| Crystal | System | Functional | Remark | Result |
|---|---|---|---|---|
| the first intermediate in the aqueous cleavage of the Si-O bond of Si(OSiH3)3-OSiH3 (a cluster model of SiO2) by HF with H3PO4 | 3 further explicit waters, etchant at 1 mol/L, its parts already together, associative path; at this point: adduct | B3LYP-D4/C-PCM | - | Si-O bond distance (bond to the leaving group) 1.783 angstrom; interatomic distance between Si and F in the new bond 1.729 angstrom; bond angle between the newly attached and departing groups 178 deg |
| the product complex of the gas-phase ligand exchange MoO2(acac)2 + SiH2Cl2 → MoO2(acac)Cl + SiH2ClOC(CH3)(CHC(CH3)(O)) | singlet; acac: acetylacetonate | ωB97X-D3(BJ) | - | r_Si–O (bond formed during the reaction) 1.72 angstrom; Si–O Mayer BO (bond made in the reaction) 1.41 |
| third intermediate along the hydrolysis pathway of SiO2 in water, modeled as Si-O bond cleavage in the Si(OH)2F-OSiH3 cluster | 2 further explicit waters, in pure water, associative path; at this point: adduct | B3LYP-D4/C-PCM | - | Si-O bond distance (bond to the leaving group) 1.887 angstrom |
| second transition state in the aqueous cleavage of the Si-O bond of Si(OSiH3)3-OH (a cluster model of SiO2) by HO2⁻ (keeping its O-O bond) | 3 further explicit waters, etchant at 1 mol/L, associative path; at this point: H transfer | B3LYP-D4/C-PCM | - | Si-O bond distance (bond to the leaving group) 1.938 angstrom; abs(ν_imag) 277 1/cm |
| the intermediate in the aqueous cleavage of the Si-O bond of SiH(CH3)2-OSiH3 (a cluster model of a silylated oxide or low-k film) by water (helped by H3PO4) | 3 further explicit waters, etchant at 1 mol/L, associative path; at this point: adduct | B3LYP-D4/C-PCM | - | Si-O bond distance (bond to the leaving group) 1.952 angstrom |
| intermediate in the aqueous cleavage of the Si-O bond of Si(CH3)2-O in the ring Si(CH3)2O(SiH2O) (a cluster model of a low-k organosilicate) by water | 3 further explicit waters, in pure water, associative path; at this point: adduct | B3LYP-D4/C-PCM | - | Si-O bond distance (bond to the leaving group) 1.850 angstrom |
| the fourth intermediate in the aqueous cleavage of the Si-O bond of Si(OH)3-OB(OH)3⁻ (a cluster model of borosilicate glass) by HF with HCl | 3 further explicit waters, etchant at 1 mol/L, its parts already together, associative path; at this point: adduct | B3LYP-D4/C-PCM | - | Si-O bond distance (bond to the leaving group) 1.935 angstrom; interatomic distance between Si and F in the new bond 1.694 angstrom; bond angle between the newly attached and departing groups 178 deg |
| intermediate that forms as the HF2⁻ ion splits the Si–O bond of an aqueous Si(OH)2F-OSiH3 cluster used to model SiO2 | no further explicit waters, etchant at 1 mol/L, associative path; at this point: adduct | B3LYP-D4/C-PCM | - | Si-O bond distance (bond to the leaving group) 1.667 angstrom |
| first intermediate of Si-O bond rupture by H2O aided by H3PO4 in SiF3-OSi(OH)F2 (cluster representation of SiO2) in water | 3 further explicit waters, etchant at 1 mol/L, associative path; at this point: adduct | B3LYP-D4/C-PCM | - | Si-O bond distance (bond to the leaving group) 1.639 angstrom |
| 2nd intermediate of Si-O scission in SiO2 wet etching (etchant H3PO4, water solvent, cluster model Si(OH)3-OSiH3) | 2 further explicit waters, etchant at 1 mol/L, associative path; at this point: adduct | B3LYP-D4/C-PCM | a structure keeps a stray imaginary mode | Si-O bond distance (bond to the leaving group) 1.960 angstrom |
| intermediate in the aqueous cleavage of the Si-O bond of Si(CH2CH2CF3)(CH3)2-OSiH3 (a cluster model of a silylated oxide or low-k film) by water | 3 further explicit waters, in pure water, associative path; at this point: adduct | B3LYP-D4/C-PCM | - | Si-O bond distance (bond to the leaving group) 1.849 angstrom |
| Si(CH3)(OH)2-OSiH3 cluster (model of a low-k organosilicate) at the intermediate of aqueous Si-O bond cleavage by the OH⁻ anion | 4 further explicit waters, etchant at 1 mol/L, associative path; at this point: adduct | B3LYP-D4/C-PCM | - | Si-O bond distance (bond to the leaving group) 1.862 angstrom |
| second intermediate formed when the Si–O bond of the SiO2 cluster model SiF3–OSiH3 is cleaved by acid hydrolysis with H3O⁺ in water | 1 further explicit water, etchant at 1 mol/L, associative path; at this point: adduct | B3LYP-D4/C-PCM | a structure keeps a stray imaginary mode | Si-O bond distance (bond to the leaving group) 1.967 angstrom |
| the first transition state in the aqueous cleavage of the Si-O bond of Si(OSiH3)2(OH)-OH (a cluster model of SiO2) by HO2⁻ (keeping its O-O bond) | 3 further explicit waters, etchant at 1 mol/L, associative path; at this point: Si-O forms | B3LYP-D4/C-PCM | - | Si-O bond distance (bond to the leaving group) 1.628 angstrom; abs(ν_imag) 116 1/cm; d(Si–O) of the forming bond 2.476 angstrom; forming bond–leaving group bond angle 83 deg |
| INT1 for F⁻-mediated Si–O bond cleavage in SiF3–OSiH3 (SiO2 cluster model) in water | 1 further explicit water, etchant at 1 mol/L, associative path; at this point: adduct | B3LYP-D4/C-PCM | - | Si-O bond distance (bond to the leaving group) 1.656 angstrom |
| second intermediate in the aqueous cleavage of the Si-O bond of Si(OH)F2-OH by HF2⁻ with NH4⁺ | 3 further explicit waters, etchant at 1 mol/L, its parts already together, associative path; at this point: adduct | B3LYP-D4/C-PCM | - | Si-O bond distance (bond to the leaving group) 1.716 angstrom |
| first intermediate in the aqueous cleavage of the Si-O bond of SiF3-OH by water (helped by H3PO4) | 3 further explicit waters, etchant at 1 mol/L, associative path; at this point: adduct | B3LYP-D4/C-PCM | - | Si-O bond distance (bond to the leaving group) 1.656 angstrom |
| the first transition state in the aqueous cleavage of the Si-O bond of Si(OH)3-OSi(CH3)3 (a cluster model of a silylated oxide or low-k film) by F⁻ | 3 further explicit waters, etchant at 1 mol/L, associative path; at this point: Si-F forms | B3LYP-D4/C-PCM | - | Si-O bond distance (bond to the leaving group) 1.670 angstrom; abs(ν_imag) 168 1/cm; d(Si–F) of the forming bond 2.203 angstrom; forming bond–leaving group bond angle 176 deg |
| the second intermediate in the aqueous cleavage of the Si-O bond of SiF3-OSn(OH)3 (a cluster model of a silicate of Sn) by HF2⁻ | 3 further explicit waters, etchant at 1 mol/L, associative path; at this point: adduct | B3LYP-D4/C-PCM | - | Si-O bond distance (bond to the leaving group) 1.692 angstrom |
| third transition state in the aqueous cleavage of the Si-O bond of Si(OH)3-OH by HF | 6 further explicit waters, etchant at 1 mol/L, associative path; at this point: Si-O breaks | B3LYP-D4/C-PCM | - | Si-O bond distance (bond to the leaving group) 2.194 angstrom; abs(ν_imag) 125 1/cm |
| Si(CH2Cl)(CH3)2-OSiH3 in water | reactant, before attack at the bond written as a dash | B3LYP-D4/C-PCM | - | Si-O bond distance (bond to the leaving group) 1.657 angstrom |
| intermediate in the aqueous cleavage of the Si-O bond of SiF-O at a corner of the prism Si6O9, on the edge between its two triangles, whose other corners bear H (a cluster model of SiO2) by OH⁻ | 3 further explicit waters, etchant at 1 mol/L, associative path; at this point: adduct | B3LYP-D4/C-PCM | - | Si-O bond distance (bond to the leaving group) 1.679 angstrom |
| second intermediate in the aqueous cleavage of the Si-O bond of Si(OH)3-OAs(OH)2 (a cluster model of arsenic-doped oxide) by HF2⁻ with NH4⁺ | 3 further explicit waters, etchant at 1 mol/L, its parts already together, associative path; at this point: adduct | B3LYP-D4/C-PCM | - | Si-O bond distance (bond to the leaving group) 1.830 angstrom; interatomic distance between Si and F in the new bond 1.711 angstrom; bond angle between the newly attached and departing groups 179 deg |
| first intermediate in the aqueous cleavage of the Si-O bond of SiF3-OZr(OH)3 (a cluster model of a silicate of Zr) by H3PO4 | 3 further explicit waters, etchant at 1 mol/L, associative path; at this point: adduct | B3LYP-D4/C-PCM | - | Si-O bond distance (bond to the leaving group) 1.637 angstrom |
| first intermediate in the aqueous cleavage of the Si-O bond of Si(OH)3-OSi(CH3)3 (a cluster model of a silylated oxide or low-k film) by water | 3 further explicit waters, in pure water, associative path; at this point: adduct | B3LYP-D4/C-PCM | - | Si-O bond distance (bond to the leaving group) 1.730 angstrom |
| first intermediate in the aqueous cleavage of the Si-O bond of Si(OH)3-OSn(OH)3 (a cluster model of a silicate of Sn) by HF | 3 further explicit waters, etchant at 1 mol/L, associative path; at this point: adduct | B3LYP-D4/C-PCM | - | Si-O bond distance (bond to the leaving group) 1.649 angstrom; interatomic distance between Si and F in the new bond 1.766 angstrom; bond angle between the newly attached and departing groups 92 deg |
| the third intermediate in the aqueous cleavage of the Si-O bond of Si(OSiH3)F2-OSiH3 (a cluster model of SiO2) by F⁻ | 2 further explicit waters, etchant at 1 mol/L, associative path; at this point: adduct | B3LYP-D4/C-PCM | - | Si-O bond distance (bond to the leaving group) 1.966 angstrom |
| first transition state in the aqueous cleavage of the Si-O bond of SiH2(GeH3)-OH (a cluster model of SiGe) by OH⁻ | 3 further explicit waters, etchant at 1 mol/L, associative path; at this point: Si-O forms | B3LYP-D4/C-PCM | - | Si-O bond distance (bond to the leaving group) 1.659 angstrom; abs(ν_imag) 64 1/cm; d(Si–O) of the forming bond 2.685 angstrom; forming bond–leaving group bond angle 82 deg |
| the intermediate in the aqueous cleavage of the Si-O bond of Si(OH)3-OPO(OH)2 (a cluster model of phosphosilicate glass) by F⁻ with NH4⁺ | 3 further explicit waters, etchant at 1 mol/L, its parts already together, associative path; at this point: adduct | B3LYP-D4/C-PCM | - | Si-O bond distance (bond to the leaving group) 1.787 angstrom; interatomic distance between Si and F in the new bond 1.720 angstrom; bond angle between the newly attached and departing groups 179 deg |
| the first transition state in the aqueous cleavage of the Si-O bond of Si(OH)2F-OH by H3PO4 with H3O⁺ | 3 further explicit waters, etchant at 1 mol/L, its parts already together, associative path; at this point: Si-O forms | B3LYP-D4/C-PCM | - | Si-O bond distance (bond to the leaving group) 1.645 angstrom; abs(ν_imag) 145 1/cm; d(Si–O) of the forming bond 2.254 angstrom; forming bond–leaving group bond angle 81 deg |
| intermediate in the aqueous cleavage of the Si-O bond of Si(C(CH3)3)(OH)2-OSiH3 (a cluster model of a low-k film or a silane's monolayer) by water (helped by H3PO4) | 3 further explicit waters, etchant at 1 mol/L, associative path; at this point: adduct | B3LYP-D4/C-PCM | - | Si-O bond distance (bond to the leaving group) 1.915 angstrom |
| third transition state in the aqueous cleavage of the Si-O bond of Si(OH)3-OH by H3PO4 | 4 further explicit waters, etchant at 1 mol/L, associative path; at this point: Si-O breaks | B3LYP-D4/C-PCM | - | Si-O bond distance (bond to the leaving group) 2.266 angstrom; abs(ν_imag) 96 1/cm |